Calculated properties

Q: What does PET-MAD-S 1.6 (machine-learned potential) give for a neutral Se vacancy (next to 2 Ti and 1 Zr) in ZrTiSe4 (space group C2/m) (36-atom cell, from the pure elements) (remark: doubtful: it includes the strain energy of another functional's geometry)?
A: The ΔEf is 1.71 eV.

Task: estimate the DFT (PBEsol) result for a neutral Si-site vacancy (VSi) (site 3 of 7) in Sn8Si7C (space group P1, #1) (32-atom cell, from the pure elements).
Answer: ΔEf -0.05 eV

Q: What does r2SCAN+D3(BJ) give for a neutral Se vacancy (site 2 of 10) in Ta2Nb2MoSe10 (space group R3m) (45-atom cell, from the pure elements)?
A: The ΔEf is 2.55 eV.

Task: estimate the PET-OMat-S (machine-learned potential) result for a neutral Al-site vacancy (VAl) (9-fold site) in Y3Ru2Al9 (space group Immm, #71) (42-atom cell, from the pure elements).
Answer: ΔEf 1.83 eV

Task: estimate the SevenNet-0 (machine-learned potential) result for a neutral Al-on-Ni antisite (next to 6 Al and 3 Hf) in YHfNi2Al4 (space group Amm2) (32-atom cell, from the pure elements).
Answer: ΔEf 1.23 eV

Q: What does r2SCAN meta-GGA give for the neutral Kr interstitial (Kr_i) in anti-PbCl2-type Cs2S (48-atom cell, Cs-rich)?
A: The ΔEf is 1.36 eV.

Task: estimate the MS2 result for a neutral Cu interstitial in MgZrSi2O7 (space group C2) (33-atom cell, from the pure elements) (remark: doubtful: it includes the strain energy of another functional's geometry).
Answer: ΔEf 4.54 eV

Task: estimate the HSE06 hybrid DFT result for a neutral In-site vacancy (VIn) (12-fold site) in Zr4MoIn3 (space group P4/mmm, #123) (32-atom cell, from the pure elements) (remark: doubtful: it includes the strain energy of another functional's geometry).
Answer: ΔEf 1.94 eV

Q: What does r2SCAN meta-GGA give for a neutral Ni-site vacancy (VNi) in CoNi2 (space group Immm, #71) (27-atom cell, Ni-rich)?
A: The ΔEf is 1.67 eV.

Q: What does GAM give for a neutral Pt-site vacancy (VPt) in Ru3Pt2 (space group I4/mmm, #139) (25-atom cell, Pt-rich)?
A: The ΔEf is 2.81 eV.

Task: estimate the vdW-DF3-opt2 result for the neutral Cu interstitial (Cu_i) in Bi2Se3 (space group P-1, #2) (30-atom cell, Bi-rich) (remark: doubtful: it includes the strain energy of another functional's geometry).
Answer: ΔEf 0.73 eV

Task: estimate the HSE06 hybrid DFT result for a neutral Co-site vacancy (VCo) in W2Ru5Co (space group Amm2, #38) (32-atom cell, from the pure elements) (remark: doubtful: it includes the strain energy of another functional's geometry).
Answer: ΔEf 2.08 eV